{"compound": "triclinic CaAs₂P(100) slab", "space_group": "P-1", "method": "DFT (r2SCAN)", "surface formation energy [J m-2]": 0.4}
{"compound": "Li4Co3Fe(PO4)4", "space_group": "Pm", "method": "r2SCAN+U", "incompressibility [GPa]": 102}
{"compound": "Heusler Co2NbAl", "space_group": "Fm-3m", "system": "(111) surface", "method": "DFT (r2SCAN)", "work function [eV]": 4.5}
{"compound": "orthorhombic BaRhBi₂", "space_group": "Cmcm", "method": "DFT (PBEsol)", "incompressibility [GPa]": 59}
{"compound": "rhombohedral ordered Sr₀.₇₅Ca₀.₂₅Ge₂(11-20) slab", "space_group": "R32", "method": "DFT (r2SCAN)", "surface formation energy [J m-2]": 0.7}
{"compound": "triclinic Li₃Hf₂V₃O₁₀", "space_group": "P-1", "method": "r2SCAN+U", "calculated density [g/cc]": 5.66, "E_compound − E_competing phases [meV/atom]": 108}
{"compound": "orthorhombic BaIrGa₃", "space_group": "Imma", "method": "DFT (r2SCAN)", "calculated density [g/cc]": 8.06, "E_compound − E_competing phases [meV/atom]": -1, "cohesive energy [eV per atom]": 4.13, "total DOS at the Fermi energy [per eV per atom]": 0.27}
{"compound": "Ga2SiTe", "space_group": "I-42d", "method": "DFT (r2SCAN)", "κ_lat along the a axis at 300 K from the phonon Boltzmann equation in r2SCAN [W/mK]": 12.30, "lattice thermal conductivity along the b axis at 300 K (BTE, r2SCAN) [W/mK]": 12.30, "phonon thermal conductivity along the c axis at 300 K from r2SCAN Boltzmann transport calculations [W/mK]": 10.91, "r2SCAN BTE mean free path Λ50 at 50% thermal conductivity accumulation at 300 K [nm]": 155.9, "isotropic average of the lattice thermal conductivity tensor at 300 K without isotopic disorder (phonon Boltzmann equation, r2SCAN meta-GGA) [W/mK]": 12.23, "Γ_4ph/Γ_total of heat-carrying phonons at 300 K (r2SCAN, BTE) [%]": 9.3}
{"compound": "arsenopyrite-type rhodium diantimonide(001) slab", "method": "DFT (r2SCAN)", "surface formation energy [J m-2]": 0.9}
{"compound": "CaCoSi2", "space_group": "P21/m", "method": "anisotropic Eliashberg theory in r2SCAN", "anisotropic Eliashberg Tc (r2SCAN) [K]": 0.0}
{"compound": "tetragonal Pd₅SnSe₂", "space_group": "I4/mmm", "method": "DFT (r2SCAN)", "mean atomic volume [Å3/atom]": 19}
{"compound": "tetragonal HoTiSi", "space_group": "P4/nmm", "method": "DFT (r2SCAN)", "calculated density [g/cc]": 6.57, "E_compound − E_competing phases [meV/atom]": -36, "total DOS at the Fermi energy [per eV per atom]": 0.41}